First-principles data

When an adlayer of CH3O on Si-terminated C49-TiSi2(021) (axes a < c < b) (1.36 nm² cell) is calculated with rev-vdW-DF2 (remark: not checked against measurements; the surface itself rearranges; at best metastable in rev-vdW-DF2; may be far too high, as forms that rebuild the surface were set aside), the average formation energy ΔE_form per adsorbed species at 11.1 adsorbates/nm², with gaseous CH₄, H₂O and H₂ as references is 0.31 eV and the average formation energy ΔE_form per adsorbed species at 13.3 adsorbates/nm², with gaseous CH₄, H₂O and H₂ as references is 0.79 eV.